{"formula": "Ta3Mo2Fe", "sg": "P4/mmm", "case": "(110) surface, 4.5 Å film", "xc": "GGA-PBEsol", "work function [eV]": 4.53}
{"formula": "TiIrCo2 intermetallic", "sg": "P4/mmm, tetragonal", "case": "Zr atom occupying a Ti lattice site (Zr_Ti), substituted fraction x = 1/8", "xc": "r²SCAN", "lattice constant a [Å]": 3.678, "lattice constant c [Å]": 3.672, "mean distance from the doped site to its 12 nearest neighbours [Å]": 2.656, "change in volume per atom [%]": 1.394}
{"formula": "sodium manganese oxide NaMn3O6", "sg": "C2/m, monoclinic", "case": "(010) facet, t_film = 12.6 Å", "xc": "HISS", "largest spin moment on one atom [μB]": 3.360}
{"formula": "ruthenium diboride (RuB2)", "case": "film, in (100) orientation,, thickness ≈ 10 Å, Ir substituted for the outermost Ru", "xc": "TASK", "density of states within about 0.2 eV of the Fermi level [states/eV per atom]": 0.225}
{"formula": "Ga3SeS2", "case": "Pb atom occupying a Ga lattice site (Pb_Ga) (site 4 of 6) in a sheet, substituted fraction x = 1/18", "xc": "HSE06", "remark": "doubtful: it includes the strain energy of another functional's geometry", "substitution energy [eV]": 2.44}
{"formula": "HfScNi2Al10 intermetallic", "sg": "I4/mmm, tetragonal", "xc": "HSE06", "remark": "doubtful: it includes the strain energy of another functional's geometry", "energy of formation [eV/atom]": -0.51}
{"formula": "zirconium molybdenum ruthenium silicide Zr3MoRu2Si3", "sg": "Cm, monoclinic", "case": "neutral Si-site vacancy (V_Si) (next to 1 Mo, 2 Ru and 6 Zr), 27-atom cell, chemical potentials of the pure elements", "xc": "GGA-PBEsol", "defect formation energy [eV]": 4.18}
{"formula": "Co2YSiP", "sg": "I4mm, tetragonal", "case": "C atom occupying a P lattice site (C_P), substituted fraction x = 1/5", "xc": "GGA-PBEsol", "lattice constant a [Å]": 3.756, "lattice constant c [Å]": 9.461, "mean distance from the doped site to its 5 nearest neighbours [Å]": 2.099, "change in volume per atom [%]": -2.459}
{"formula": "yttrium zirconium copper silicide YZrCu4Si4", "sg": "P4/mmm, tetragonal", "xc": "HSE06", "energy of formation [eV/atom]": -0.55}
{"formula": "β-cobalt metal", "case": "substitutional Zr (Zr_Co), substituted fraction x = 1/27", "xc": "PBEsol+DMFT", "largest lasting moment of a d shell in the paramagnet [μB]": 0.704, "largest instantaneous moment of a d shell [μB]": 1.613}
{"formula": "Hf3Al2 intermetallic", "case": "film, in (100) orientation,, approximately 11 Å thick", "xc": "r²SCAN", "work function [eV]": 3.80}
{"formula": "VSnS2Se2", "sg": "P-3m1", "case": "Bi substituting for Sn, 1 in 4", "xc": "HSE06+D3(BJ)", "remark": "doubtful: the run may have ended in a false, metastable or unconverged electronic or spin state", "density of states within about 0.4 eV of the Fermi level [states/eV per atom]": 0.229, "spin polarisation near the Fermi level [%]": 30.90, "net spin moment of the cell [μB]": 4.011, "largest spin moment on one atom [μB]": 1.592}
{"formula": "In6P5As", "sg": "Pm, monoclinic", "case": "neutral As-on-P antisite defect (As_P) (site 3 of 5), 24-atom host supercell", "xc": "LDA", "theoretical gap between filled and empty levels [eV]": 0.157}
{"formula": "Rb2ZrCl4Br2", "sg": "I4/m", "case": "(101) surface, 6.0 Å film", "xc": "LDA", "ionization energy [eV]": 6.91}
{"formula": "La18Ir3Co2Ni intermetallic", "sg": "P-1, triclinic", "xc": "r²SCAN", "energy of formation [eV/atom]": -0.25}
{"formula": "LaAl2Si2", "sg": "I4/mmm", "case": "neutral La vacancy, 45-atom cell", "xc": "HISS", "density of states within about 0.4 eV of the Fermi level [states/eV per atom]": 0.318}